First-principles data

crystal; symmetry; observed; functional; compression modulus [GPa]
tetragonal BaZr4Tc3Sb; I4/mmm; -; r2SCAN meta-GGA; 67
orthorhombic diarsenic triselenide (As2Se3); P21212; As2Se3 (amorphous): bulk modulus 14 GPa; r2SCAN+D4; 14
tetragonal Na2ZnTiSe4; I-42m; -; r2SCAN+rVV10; 34
monoclinic LiCu6O8; Pc; -; r2SCAN meta-GGA; 77
tetragonal LuHf2Pt3Sn2Bi; P-4m2; -; r2SCAN meta-GGA; 133
rhombohedral Y2Zr5N8; R-3m; -; r2SCAN meta-GGA; 205
beta-trigermanium tetranitride; P63/m; bulk modulus 218 GPa (β); r2SCAN meta-GGA; 199
K2CdGeSe4; I-42m; -; r2SCAN+rVV10; 27